First-principles data

We ran DFT (r2SCAN) on an O atom (bonded to 1 In, 1 Ga and 1 Zn; 2.93 Å from the defect) at interstitial H (charge -1; as H on metal; nearest metals Ga at 1.7 Å, Zn at 1.8 Å, Ga at 2.9 Å, Zn at 2.9 Å and Ga at 3.2 Å) in a-InGaZnO4 (remark: such values missed their lab check; a learned potential made the glass; usually not the lowest form at this charge) and found that its nuclear quadrupole coupling constant C_Q of ¹⁷O is 5.82 MHz and its asymmetry η_Q of the quadrupole coupling tensor is 0.53.